Computed values

Within MACE-MPA-0+D3(BJ) (machine-learned potential), a sheet of Sc2Se2Te (+1.2% biaxial strain in its plane) is found to have a lowest zone-centre optic mode frequency (negative when imaginary) of 58.26 cm-1.
SnSrTi2O6 (Fm-3m) was studied in MACE-MPA-0+D3(BJ) (machine-learned potential), where its lowest zone-centre optic mode frequency (negative when imaginary) equals -154.4 cm-1.
Within PBEsol, a 2D sheet of tantalum disulphide (biaxial in-plane strain ε = -2.4%) is found to have a lowest zone-centre optic mode frequency (negative when imaginary) of 235.8 cm-1.
rutile SnO2 (P42/mnm) (at 4.5 GPa) was studied in PET-MAD-S 1.6 (machine-learned potential), where its lowest zone-centre optic mode frequency (negative when imaginary) equals 103.6 cm-1.
TiSiC2 (P63mc, hexagonal) was studied in PET-MAD-S 1.6 (machine-learned potential), where its lowest zone-centre optic mode frequency (negative when imaginary) equals 128.2 cm-1.
Within SevenNet-l3i5 (machine-learned potential), a sheet of NbSeTe is found to have a lowest zone-centre optic mode frequency (negative when imaginary) of 90.21 cm-1.
rutile ruthenia was studied in PET-OMat-S (machine-learned potential), where its lowest zone-centre optic mode frequency (negative when imaginary) equals 190.6 cm-1.
hexagonal yttrium disilicide (+3% biaxial (0001) strain at constant perpendicular cell length) was studied in PET-OMAD-S (machine-learned potential), where its lowest zone-centre optic mode frequency (negative when imaginary) equals 154.5 cm-1.
Within optB88-vdW, ReSeTe (P-6m2, hexagonal) is found to have a lowest zone-centre optic mode frequency (negative when imaginary) of 20.21 cm-1.
Within PBE, α-quartz silicon(IV) oxide (+3% [0001] uniaxial strain, lateral dimensions fixed) is found to have a lowest zone-centre optic mode frequency (negative when imaginary) of 102.0 cm-1, an average high-frequency dielectric constant of 2.384, a static refractive index n(0) averaged over directions of 1.544 and a birefringence (ne − no) of 0.018. Experimentally, unstrained SiO2 (quartz, P3121) has a refractive index of 1.553 (at 589.3 nm, 293 K) and a size of the birefringence of 0.009 (approximate value). Experimentally, unstrained SiO2 (α-quartz, P3121) has an electronic permittivity of 2.4.
A sheet of GaTe (+3% biaxial strain in its plane) was studied in MACE-MPA-0+D3(BJ) (machine-learned potential), where its lowest zone-centre optic mode frequency (negative when imaginary) equals 44.05 cm-1.
Pd4GeSi3 (Pmc21, orthorhombic) was studied in SevenNet-0 (machine-learned potential) (remark: doubtful: it relaxed to a cell whose proportions differ from the given one's by over 8%), where its lowest zone-centre optic mode frequency (negative when imaginary) equals 43.38 cm-1.